surface reaction Al(CH3CH(CH2)CH3)3(a) → Al(CH3CH(CH2)CH3)2(a) + CH3CH(CH2)CH3(a) on Al/Ni-terminated NiAl(110) with a preadsorbed PF3 density of 1.8 nm⁻², periodic surface cell of 1.64 square nanometres
functional: r2SCAN+rVV10//rev-vdW-DF2
remark: the same calculation in rev-vdW-DF2 missed its lab check on clean surfaces' barriers; an adsorbed state may be short-lived; the saddle has no imaginary mode on a rigid slab
energy barrier for the surface reaction from the adsorbed initial state: 0.14 eV

the reaction HCOOH* → COOH* + H* on Rh(111) precovered with 3.0 CH2CHCH2 per nm², 1.01 nm² cell
functional: rev-vdW-DF2
remark: this method missed its lab check on clean surfaces' barriers
energy barrier for the surface reaction from the adsorbed initial state: 0.35 eV